vdW-DF2 predicts that SiBr₄/NiSi(010), clean surface, Pnma setting (b shortest) (coverage 0.89 per nm², reacted: split into SiBr3 (on Ni and Si) and Br (on Si), 1 Br-Si bond opened) (remark: not checked against measurements; the thin slab distorts; the surface is metastable, as it has a lower form; other products may be lower) has a reactive adsorption energy from the gas (negative if exothermic) of -1.55 eV.

rev-vdW-DF2 predicts that a single Mo atom adsorbed on monolayer 1T-SnS₂ (remark: the same calculation in r2SCAN+rVV10 missed its lab check on metal adatoms; functionals disagree on its spin) has an adsorption energy from the free atom (negative if bound) of -4.889 eV.

r2SCAN meta-GGA gives an O atom (bonded to 1 In and 2 Zn; 3.28 Å from the defect) at an O vacancy holding one H (charge +1; as H on metal; the missing O was bonded to 1 In, 2 Ga and 1 Zn; nearest metals Ga at 1.8 Å, Zn at 1.9 Å, In at 2.6 Å, Ga at 2.9 Å and Ga at 3.3 Å) in amorphous In-Ga-Zn-O (In:Ga:Zn = 1:3:6) (remark: not checked against measurements; a learned potential made the glass; includes a lasting rearrangement of the glass; without the cell's charged background, about 0.2 eV higher per unit of positive charge; with the core hole its sign may differ) an initial-state O 1s binding-energy shift (relative to its element's mean in the defect-free film) of -0.42 eV and an initial-state O 1s binding-energy shift (relative to the same atom without the defect) of 0.02 eV.

DFT (PBEsol) gives monoclinic P21/c ZrO₂ co-doped with Sr (6.25%) and Mo (6.25%) on the cation sublattice (stress-free, one quasi-random Zr28Sr2Mo2O64 cell) a mean static permittivity (at fixed strain) of 23.5, a lowest principal static permittivity (at fixed strain) of 18.9, a middle principal static permittivity (at fixed strain) of 25.0 and a highest principal static permittivity (at fixed strain) of 26.7.